Calculated properties

HfN3Ti2 (Immm, orthorhombic) / MS-B86bl / cell volume per atom: 10.3 Å³ per atom